At the r²SCAN+rVV10 level, antipolar orthorhombic (Pbca) Hf0.5Zr0.5O2 with S on 6.25% of the anion sites (stress-free, one quasi-random Hf16Zr16O60S4 cell) shows an effective coordination number around Hf of 6.6, an average bond distance of Hf to its bonded neighbors of 2.151 Å, an effective coordination number around Zr of 6.6, an average bond distance of Zr to its bonded neighbors of 2.162 Å, an effective coordination number around O of 3.4 and an average bond distance of O to its bonded neighbors of 2.149 Å.